According to r2SCAN, Ga2AgAu2Sc(11-20) surface [P-3m1, #164] (6.7 Å slab) has a DOS near EF (about ±0.2 eV) of 0.516 states/eV per atom.